When orthorhombic BaYCuTe3 (barium yttrium copper telluride) (No. 63) is calculated with DFT-HSE06, the Nv*K* for holes (HSE06) is 0.9, the smallest principal hole effective mass (HSE06) is 0.27 m0, the HSE06-calculated hole mass mh along the highest-mass direction is 0.76 m0, the min[E_VB1(k) − E_VB2(k)] for the top two valence bands near the VBM (HSE06) is 0.09 eV, the assured HSE06 complexity factor for holes is 0.9 and the assured HSE06 hole DOS effective mass is 0.37 m0.
When the (1 0 0) facet of double perovskite ReCaSr2O6 is calculated with DFT-r2SCAN, the surface energy γ is 1.18 J/m^2.